{"compound": "hydroxylated α-Al2O3(0001), with 15.3 bridging OH per nm²", "system": "reaction O-H* + Nb(OEt)5 → O-Nb(OEt)4* + EtOH (first ligand exchange), 1.37 nm² cell", "method": "r²SCAN+rVV10", "highest occupied level of the slab relative to the vacuum level before the reaction [eV]": -5.57, "lowest unoccupied eigenvalue of the slab prior to the step (E_vac = 0) [eV]": -0.60, "change in the slab's outward dipole per supercell on going from the initial surface to the saddle point [e Å]": -0.05}
{"compound": "SiO2(101) (α-cristobalite, 4.9 single silanols/nm²)", "system": "reaction O-H* + GaCl3 → O-GaCl2* + HCl (first ligand exchange), slab area 1.63 nm² per cell", "method": "r²SCAN+rVV10", "highest occupied level of the slab relative to the vacuum level before the reaction [eV]": -8.31, "lowest unoccupied eigenvalue of the slab prior to the step (E_vac = 0) [eV]": -1.59, "change in the slab's outward dipole per supercell on going from the initial surface to the saddle point [e Å]": -0.48}
{"compound": "β-Si3N4(0001) with 6.0 NH2 and 6.0 NH per nm²", "system": "reaction N-GaMe2* + N2H4 → N-GaMe(NHNH2)* + CH4 (co-reactant's ligand exchange; following N-H* + GaMe3 → N-GaMe2* + CH4; the grafted Ga is bonded to one N and one NH2 of the surface), 1.50 nm² cell", "method": "r²SCAN+rVV10", "highest occupied level of the slab relative to the vacuum level before the reaction [eV]": -4.62, "lowest unoccupied eigenvalue of the slab prior to the step (E_vac = 0) [eV]": -0.79, "energy of the slab's highest occupied state with respect to vacuum after reaction and desorption of any gaseous byproduct [eV]": -4.22, "E_LUMO of the reacted slab vs. vacuum (any gas-phase product removed) [eV]": -0.69}